DFT results

Mg3Mn(BF4)8 (space group P2/m, No. 10) by r2SCAN+rVV10 => average volume per atom 12 A^3/atom
CdBe3Te4 (space group I-42m, No. 121) by DFT (r2SCAN) => average volume per atom 25 A^3/atom
SrLaAlTiO6 (space group R3, No. 146) by r2SCAN+U => average volume per atom 11 A^3/atom
Cu2SiSe2S (space group Cc), (111) surface by DFT (r2SCAN) (remark: may be polar) => surface energy 0.4 J/m^2